DFT results

Formula & System & Method & Remark & log10 P_rxn (per collision, T = 100 °C, high-pressure limit) & log10 P_rxn (per collision, T = 200 °C, high-pressure limit) & log10 P_rxn (per collision, T = 300 °C, high-pressure limit) & log10 P_rxn (per collision, T = 400 °C, high-pressure limit) \\
\hline
gas-phase proton-transfer reaction CrO2Cl2 + CH3OH → CrO2(CH3O)Cl + HCl & - & transition-state theory with Eckart tunneling on ωB97M-V//ωB97X-D3(BJ) & this method missed its lab check on rates & -13.3 & -11.6 & -10.4 & -9.6 \\
gas-phase proton-transfer reaction Ga(CH3)F2 + HF → GaF3 + CH4 & - & transition-state theory with Eckart tunneling on ωB97M-V//ωB97X-D3(BJ) & this method missed its lab check on rates & -11.0 & -9.6 & -8.6 & -7.9 \\
the gas-phase protolysis RuF5 + CH3OH → Ru(CH3O)F4 + HF & - & transition-state theory with Eckart tunneling on ωB97M-V//ωB97X-D3(BJ) & this method missed its lab check on rates; in ωB97M-V at 300 °C it's limited by collisions, so only an upper bound; overstated, as the saddle lies below the reactants & 0.0 & 0.0 & 0.0 & 0.0 \\
gas-phase N2H4 addition to MoO2(acac)2 forming MoO(NH2NH)(acac)2(OH) & acac: acetylacetonate & transition-state theory with Eckart tunneling on ωB97M-V//ωB97X-D3(BJ) & not checked against measurements; part of the path wasn't followed, so the barrier may be higher; may be far slower at low pressure & -21.1 & -18.1 & -16.0 & -14.5 \\
gas-phase proton-transfer reaction Ta(CH3O)5 + N2H4 → Ta(NH2NH)(CH3O)4 + CH3OH & - & transition-state theory with Eckart tunneling on ωB97M-V//ωB97X-D3(BJ) & this method missed its lab check on rates & -7.4 & -7.1 & -6.9 & -6.7 \\
metathesis reaction HfH2(CH3O)2 + AlH3 → HfH3(CH3O) + AlH2(CH3O) in the gas phase & - & transition-state theory with Eckart tunneling on ωB97M-V//ωB97X-D3(BJ) & not checked against measurements; in ωB97M-V at 300 °C it's limited by the products' separation, so only an upper bound; overstated, as the saddle lies below the reactants; the pair may be trapped as a complex & -9.2 & -7.2 & -5.8 & -4.9 \\
metathesis reaction Ga(C2H5)3 + SiCl(CH3)3 → Ga(C2H5)2Cl + Si(CH2CH3)(CH3)3 in the gas phase & - & transition-state theory with Eckart tunneling on ωB97M-V//ωB97X-D3(BJ) & not checked against measurements & -22.4 & -19.2 & -17.0 & -15.5 \\
Ni(tmeda)Cl2 + NH2 → Ni(CH3N(CH2)CH2CH2N(CH3)CH3)Cl2 + NH3 (gas-phase abstraction) & tmeda: tetramethylethylenediamine & transition-state theory with Eckart tunneling on ωB97M-V//ωB97X-D3(BJ) (ωB97X-V for some structures) & not checked against measurements; spin-contaminated & -12.4 & -11.0 & -10.1 & -9.4 \\
bimolecular gas-phase abstraction step Cl + Si(CH3)4 → Si(CH2)(CH3)3 + HCl & - & transition-state theory with Eckart tunneling on ωB97M-V//ωB97X-D3(BJ) & - & -0.4 & -0.6 & -0.8 & -0.9 \\
the gas-phase ligand exchange SiBr4 + Al(C2H5)3 → SiBr3CH2CH3 + Al(C2H5)2Br & - & transition-state theory with Eckart tunneling on ωB97M-V//ωB97X-D3(BJ) & not checked against measurements & -17.3 & -15.0 & -13.5 & -12.4 \\
the gas-phase protolysis MoF5 + N2H4 → Mo(NH2NH)F4 + HF & - & transition-state theory with Eckart tunneling on ωB97M-V//ωB97X-D3(BJ) & this method missed its lab check on rates; overstated, as the saddle lies below the reactants & -0.9 & -2.0 & -2.7 & -3.1 \\
gas-phase proton-transfer reaction Sn(CH3)3Cl + HCl → Sn(CH3)2Cl2 + CH4 & - & transition-state theory with Eckart tunneling on ωB97M-V//ωB97X-D3(BJ) & this method missed its lab check on rates & -15.7 & -13.3 & -11.7 & -10.6 \\
the gas-phase ligand exchange SiBr4 + In(CH3)3 → SiBr3CH3 + In(CH3)2Br & - & transition-state theory with Eckart tunneling on ωB97M-V//ωB97X-D3(BJ) & not checked against measurements & -19.6 & -16.8 & -14.9 & -13.6 \\
gas-phase oxidative addition Rh(EtCp)(CO) + H2O → RhH(EtCp)(OH)(CO) & - & transition-state theory with Eckart tunneling on ωB97M-V//ωB97X-D3(BJ) & this method missed its lab check on rates; may be far slower at low pressure & -7.6 & -7.1 & -6.7 & -6.4 \\
metathesis reaction NbI5 + SiCl4 → NbClI4 + SiCl3I in the gas phase & - & transition-state theory with Eckart tunneling on ωB97M-V//ωB97X-D3(BJ) & not checked against measurements & -20.0 & -17.1 & -15.1 & -13.8 \\
the gas-phase abstraction Rh(EtCp)(CO)2 + NH2 → Rh(cyclo[C(CH2CH2)CHCHCHCH])(CO)2 + NH3 & - & transition-state theory with Eckart tunneling on ωB97M-V//ωB97X-D3(BJ) & not checked against measurements & -8.3 & -7.7 & -7.2 & -6.8 \\